DFT-PBEsol gives rhombohedral Cl1 Cs1 F6 (#148) (+0.8% biaxial strain in the (0001) plane) an ε(0) of 9.5. DFT-PBEsol gives orthorhombic Mo1 N4 Ti1 Zr2 (#65) an electronic density of states near the Fermi level (within about 0.2 eV) of 0.378 states/eV per atom, a G_VRH of 164.2 GPa, an E_VRH of 415.1 GPa, a Poisson's ratio (Hill) of 0.264, a vL (polycrystal) of 8.315 km/s and a vt (polycrystal) of 4.709 km/s. HSE12 gives monoclinic Pb2 S1 Se1 Sn2 Te2 (#10) a calculated Eg of 0.25 eV. DFT (r2SCAN) gives wolframite-type magnesium molybdate (remark: without LO-TO splitting) a top zone-centre optical mode of 903 1/cm.